Computed values

Mo1 S4 W1 in P-6m2, No. 187, -1.5% biaxial strain in the (0001) plane; optB88-vdW; conduction-band effective mass 0.50 m_0